Within PBEsol + Boltzmann transport, fcc Ir(110) after random deposition of 8.0 O atoms per nm² and a subsequent anneal (mean over 2 configurations, 125 Å² surface unit cell) (remark: the same calculation in r2SCAN missed its lab check) is found to have a fraction of drift momentum lost in surface scattering, 1 - p (0 if specular) of 0.568, a surface-scattering contribution to the resistivity–thickness product per surface, thick-film limit, averaged over current directions of 3.95 μΩ cm nm, a (ρ_film − ρ0)·t/2 for a thick film with two identical surfaces, j ∥ [1-10] of 3.00 μΩ cm nm and a (ρ_film − ρ0)·t/2 for a thick film with two identical surfaces, j ∥ [001] of 4.90 μΩ cm nm.